- orthorhombic Y2Au3Ga4Al (space group C222, #21), Zn_Ga center (site 3 of 3), 1/12 substitution: SevenNet-0 (machine-learned potential) substitution energy E_sub 0.11 eV